Computed values

HfBa₂RaO₅ (Immm) by r²SCAN => mean atomic volume 18 Å^3/atom